- AuHf3Mo2 (#123): r2SCAN calculated VBM–CBM gap 0.00 eV